compound	system	functional	remark	core-level Ta 4f7/2 binding energy (from the Fermi level, calibrated to one measured line) [eV]
distorted cubic TaN(100) without adsorbates	surface Ta atom (bonded to 5 N, and to Si of the adsorbate; 0.5 Å below the adsorbate-free surface's top heavy atom; one of 2 alike) beside reacted Si2H6 (split into 2 × SiH3 (on Ta)), adsorbed at a surface density of 0.65 × 10¹⁴ per cm²	RPBE ΔSCF on r²SCAN+rVV10 geometries	its lab check passed, but had no case like this; the thin slab distorts; the surface is metastable, as it has a lower form; the slab is probably too thin, so it may be 0.4 eV off; its calibration, in a metal, may not carry over; other products may be lower	23.46